Calculated properties

Task: estimate the optB88-vdW result for MgNi₂O₃ in Cmmm.
Answer: magnetization M 0.11 μ_B/atom

Task: estimate the GGA-PBEsol result for Ni4BGe in P4/mmm.
Answer: formation energy per atom -0.21 eV atom⁻¹